Task: estimate the PBEsol on HSE06 geometries result for the complex formed by S substituting for O and N substituting for O (S_O–N_O) in wurtzite ZnO (charge 0, spin 1/2, about Cs symmetry, nucleus: Zn with 1 N at 1.97 Å and 3 O at 2.00 Å, 1.97 Å from the atom with the most spin) (remark: the isotropic part lacks core polarization).
Answer: a_iso(⁶⁷Zn) -12.3 MHz and ⁶⁷Zn dipolar hyperfine coupling T (A∥ = a_iso + 2T) 3.22 MHz